MgCd2Zn2CoO6 [Cm] | PBE | magnetic moment 0.26 μ_B/atom